When the (100) surface of ordered In0.2Ga0.8As in I-4m2 (t_film = 6.1 Å) is calculated with DFT-HSE06, the surface energy per unit area is 0.68 J/m^2.
We ran DFT-HSE06 on TiPtCuAl in F-43m and found that its density of electronic states g(E) within roughly 0.4 eV on either side of the Fermi level is 0.247 states/eV per atom.
When MoCS in Cmc21 is calculated with r2SCAN-L, the density of electronic states g(E) within roughly 0.2 eV on either side of the Fermi level is 0.210 states/eV per atom.
When a (001)-cut slab of CsHg2GaSe4 (thickness ≈ 9 Å, indices referred to the ordered cell, Cd substituted for the outermost Hg) is calculated with DFT-r2SCAN, the E_vac − E_VBM is 5.72 eV.
When a neutral Na_Ta center in NaBaTa2O6 in Cmmm (30 atoms/cell) is calculated with DFT-r2SCAN, the avg. 1NN radial relaxation around the defect (+ outward, − inward) is 0.152 Å and the maximum displacement of a host atom from its unrelaxed position is 0.403 Å.
We ran DFT (LDA) on CoAl in P213 and found that its density of electronic states g(E) within roughly 0.2 eV on either side of the Fermi level is 0.796 states/eV per atom.
When a Lu_W center in hexagonal WC (1/18 substitution) is calculated with DFT-r2SCAN, the substitution energy E_sub is 2.87 eV.
We ran GW (G0W0 from PBE) on SrMg2SbBi in Cm and found that its computed band gap is 1.32 eV.
We ran DFT-HSE06 on the (100) surface of Zr2ZnAl in I4/mmm (8.6 Å film) and found that its workfunction is 3.80 eV.
When a S_Se center (site 1 of 3) in a sheet of GaSe (1/18 substitution) is calculated with BLYP+D3(BJ), the conduction band minimum below the vacuum level is 3.32 eV.
We ran rigid-ion Morse (force field) on the (0001) surface of CaZrO3 in R-3 (t_film = 10.1 Å) and found that its surface energy per unit area is 0.95 J/m^2.
We ran DFT-r2SCAN on a Ca_Rb center in Rb2CdSnCl6 in R-3 (1/8 substitution) (remark: doubtful: the result may have an error that comes from the set-up or the analysis) and found that its mean distance between the dopant and its 9 nearest neighbours is 3.244 Å.
When TiMnO4 in P21/c is calculated with r2SCAN+rVV10, the largest on-site spin moment is 2.546 Bohr magnetons.
We ran DFT-r2SCAN on Ti2Mn3Si in P63/mmc and found that its lowest ω_opt(Γ) (< 0 if imaginary) is 143.8 cm-1.
When a Bi_Nb center in K2NbSnO6 in Fm-3m (1/4 substitution) is calculated with DFT-PBEsol, the substitution energy E_sub is 7.79 eV.
When a neutral V_Sc center (next to 3 Ga and 4 Si) in Sc4Ga3Si in Pmm2 (32 atoms/cell) is calculated with DFT-HSE06, the density of electronic states g(E) within roughly 0.4 eV on either side of the Fermi level is 0.517 states/eV per atom.
When Co substituting for Zn (site 2 of 3) in α-Zn3P2 in P42/nmc (1 in 24) is calculated with r2SCAN+rVV10, the total magnetization of the cell is 3 Bohr magnetons and the largest on-site spin moment is 2.081 Bohr magnetons.
When the (100) surface of Ag2SiS3 in Cmc21 (t_film = 5.7 Å) is calculated with DFT-HSE06, the computed band gap is 3.15 eV.
We ran DFT-r2SCAN on Y3PtIn5 in P-62m and found that its ΔH_f is -0.80 eV/atom.
When a neutral Co_i center in CoSe in P-3m1 (36 atoms/cell) is calculated with rVV10, the density of electronic states g(E) within roughly 0.4 eV on either side of the Fermi level is 1.080 states/eV per atom.
We ran DFT-HSE06 on a neutral S_i center in Sc4PSe2S in P2/m (relative to the pure elements, supercell of 32 atoms) (remark: doubtful: it includes the strain energy of another functional's geometry) and found that its formation energy is 1.89 eV.
When a neutral N interstitial in Ti6CuZn in P4/mmm (32-atom cell, from the pure elements) is calculated with BEEF-vdW (remark: doubtful: it includes the strain energy of another functional's geometry), the formation energy is -2.20 eV.
When the (100) surface of V10Mo in C2/m (t_film = 10.6 Å) is calculated with DFT-r2SCAN, the average nearest-neighbor distance ⟨d_NN⟩ is 2.438 Å, the vertical distance between the film's topmost and bottommost nuclei is 9.720 Å and the minimum atomic pair distance r_min is 2.267 Å.
When Sc2Co4MgZn in Amm2 is calculated with optB88-vdW (remark: doubtful: it includes the strain energy of another functional's geometry), the ΔH_f is -0.20 eV/atom.